{"compound": "amorphous phase of InGaZnO4 (3 K/ps quench)", "system": "Zn atom (bonded to 4 O; 2.42 Å from the defect) (the higher in coupling of 2 such) at interstitial H (charge +1; as a hydroxyl; nearest metals In at 2.3 Å, Zn at 2.4 Å, Zn at 2.4 Å, Ga at 2.7 Å and In at 2.8 Å)", "method": "HSE06 on r²SCAN geometries", "remark": "such values missed their lab check; a learned potential made the glass; includes a lasting rearrangement of the glass", "⁶⁷Zn quadrupole coupling constant (C_Q) [MHz]": 20.4}
{"compound": "amorphous HfO2 with 6.7 OH/nm²", "system": "reaction Hf(NMe2)4 → HfC8H24N4(H)* (in which the surface's O-H bond parts, with what it took from the surface in brackets; Hf(NMe2)4 = tetrakis(dimethylamido)hafnium) at a full inhibitor layer of hexafluoroacetylacetone (enol) (bound by Hhfac + OH* → C5HO2F6* + H2O; 2.5 per nm²), surface cell area 1.19 nm²", "method": "optB88-vdW//r²SCAN+rVV10", "remark": "not checked against measurements; an unconfirmed saddle; one patch of a glass that a learned potential made", "energy of the transition state with respect to the separated reactants [eV]": -0.05, "activation energy from the adsorbed state [eV]": 0.86, "change in transition-state energy on inhibition, inhibited minus uninhibited, most favourable site on each surface [eV]": 2.23}
{"compound": "4H-SiC", "system": "vanadium substituting for silicon, 1×10²⁰ cm⁻³ defects of charge +1 on quasi-cubic Si sites of the 4H lattice, mean over crystal directions, ignoring scattering by free carriers", "method": "HSE06 (partly with r²SCAN force constants) + T-matrix and Boltzmann transport", "remark": "the same calculation in r2SCAN missed its lab check on dopants that give free carriers; the defect's scattering is probably a little low; from a small supercell, whose images affect the defect strongly", "κL reduction at room temperature [%]": 43, "1/κ_defective − 1/κ_pristine at room temperature [m K/kW]": 1.6}
{"compound": "gas-phase dissociative ionization e⁻ + BCl2(OiPr) → BCl2 + OiPr⁺ (rearranged) + 2 e⁻", "method": "r²SCAN-D4//ωB97X-D3(BJ)", "remark": "not checked against measurements", "0 K thermochemical threshold energy [eV]": 11.22}
{"compound": "IrAl intermetallic", "space_group": "Pm-3m", "system": "hydrogen interstitial (H(i))", "method": "RPBE + defect scattering theory", "remark": "not checked against measurements; spin-orbit coupling would change it", "specific residual resistivity (dilute limit) [μΩ cm per at.%]": 8.76}
{"compound": "isolated neutral V–Mn atom pair", "system": "lowest state found, impact parameter b = 0, vs. Ecm", "method": "scalar-relativistic ωB97M-V", "remark": "not checked against measurements", "internuclear separation at closest approach for E = 1 eV [Å]": 1.593, "internuclear separation at closest approach for E = 3 eV [Å]": 1.414, "internuclear separation at closest approach for E = 10 eV [Å]": 1.240, "internuclear separation at closest approach for E = 30 eV [Å]": 1.077, "internuclear separation at closest approach for E = 100 eV [Å]": 0.871, "internuclear separation at closest approach for E = 300 eV [Å]": 0.687}
{"compound": "S diffusion along the fcc Cu Σ3[1-10](111) STGB", "method": "r²SCAN", "remark": "this method missed its lab check", "Arrhenius activation energy for diffusion along [1-10], including any point-defect formation term [eV]": 1.47, "Arrhenius activation energy for diffusion along [11-2], including any point-defect formation term [eV]": 1.47, "change in diffusion activation energy from bulk to boundary (direction of lowest activation energy) [eV]": 0.00, "Ea,gb(min) − Ea,bulk + ΔE_seg [eV]": -0.01}
{"compound": "Al(CH3)2Cl* → Al(CH3)2* + Cl* on Al/Ni-terminated NiAl(110)", "method": "harmonic transition-state theory on rev-vdW-DF2", "remark": "this method missed its lab check on barriers; the saddle has no imaginary mode on a rigid slab", "200 °C forward rate constant, log10(k/s⁻¹)": 10.9, "300 °C forward rate constant, log10(k/s⁻¹)": 11.3, "400 °C forward rate constant, log10(k/s⁻¹)": 11.5, "log10 of the backward rate constant in site⁻¹ s⁻¹ at 300 °C and unit coverages": 11.9, "base-10 logarithm of the reactive sticking coefficient at 300 °C": 0.0}
{"compound": "ZnO (zinc oxide)", "system": "chromium substituting for zinc (CrZn)", "method": "r²SCAN with HSE06 band edges", "remark": "this method missed its lab check on levels", "zero-phonon line for hole capture in charge state +1 [eV]": 1.78, "relaxation energy E_rel (hole capture, initial charge +1) [eV]": 0.96, "average phonon energy for hole capture in charge state +1 [meV]": 64, "S (Huang–Rhys, lower bound) for h⁺ capture at q = +1": 15.0, "classical barrier ΔEb for non-radiative hole capture in the +1 charge state [eV]": 0.17, "luminescence band width at room temperature for capture of a hole by the defect with charge +1 [eV]": 0.64}
{"compound": "amorphous Al2O3 with 7.2 F per nm²", "system": "surface Al atom (bonded to 4 O and 2 F; 2.7 Å below the surface's top heavy atom)", "method": "r²SCAN on r²SCAN+rVV10 geometries", "remark": "one small patch, and a learned potential made the glass; the surface is metastable, as it has a lower form", "Bader charge on Al in the ground state [e]": 2.53, "Al Bader charge (core-hole state, incl. hole charge) [e]": 3.02}
{"compound": "Mo3Al intermetallic", "space_group": "Pm-3n", "system": "(210) slab, outer planes as cut: Mo/AlMo4/Mo/Al at depths of 0.0/0.6/1.1/1.7 Å", "method": "rev-vdW-DF2", "remark": "not checked against measurements", "surface energy γ (at mid-range chemical potentials) [J/m^2]": 3.23, "surface energy γ (Al-poor limit) [J/m^2]": 3.19, "surface energy γ (Al-rich limit) [J/m^2]": 3.27}
{"compound": "gas-phase dissociative electron attachment e⁻ + SiH2(SMe2) → SiH(SMe2)⁻ + H", "method": "CCSD(T)//ωB97X-D3(BJ)", "remark": "not checked against measurements", "0 K thermochemical threshold energy [eV]": 2.69}
{"compound": "amorphous SiO2 with 4.1 OH/nm²", "system": "reaction O-H* + SiH3(NSi2H6) → O-SiH3* + disilazane (first ligand exchange), 1.45 nm² supercell", "method": "ωB97M-V//r²SCAN+rVV10", "remark": "not checked against measurements; one patch of a glass that a learned potential made", "adsorption energy before reaction (negative if bound) [eV]": -0.73, "E_rxn (separated products vs. separated reactants) [eV]": -0.49, "energy of reaction from isolated reactants to isolated products, at the best site identified [eV]": -0.59, "energy of reaction from isolated reactants to adsorbed products, before any product desorbs [eV]": -1.10, "energy of desorption of the gaseous product [eV]": 0.61}
{"compound": "thermal ALD of ruthenium films on Ru(0001) from RuF5, with NH3 as the second reactant", "system": "doses: 10 Pa for 2 s then 100 Pa for 10 s, with 5 s purges", "method": "a mean-field microkinetic model on optB88-vdW//rev-vdW-DF2 (worse than guessing on published processes)", "remark": "this model missed its lab check", "T_min of the ALD window (scan range 50–400 °C) [°C]": 400, "high-temperature end of the ALD window for a scan from 50 to 400 °C [°C]": 400}
{"compound": "gas-phase reaction Ag(acnac) → Ag + acnac", "system": "acnac: 4-methylamino-3-penten-2-onato", "method": "ωB97M-V//PBE0-D3(BJ)", "remark": "not checked against measurements", "bond dissociation energy at 298 K (as an enthalpy) [kJ mol⁻¹]": 226.6, "reaction Gibbs free energy at 298 K and 1 bar [kJ mol⁻¹]": 184, "reaction Gibbs free energy at 500 K and 1 bar [kJ mol⁻¹]": 155, "reaction Gibbs free energy at 700 K and 1 bar [kJ mol⁻¹]": 127}
{"compound": "the gas-phase reaction TeH(NHtBu) → TeH + NHtBu", "method": "r²SCAN-D4//PBE0-D3(BJ)", "remark": "not checked against measurements; spin-orbit coupling is treated only roughly", "bond dissociation energy at 298 K (as an enthalpy) [kJ mol⁻¹]": 174.7}